1. trigonal HgW<sub>2</sub>Se<sub>4</sub> (space group P-3m1): HSE06 computed electronic band gap 0.92 eV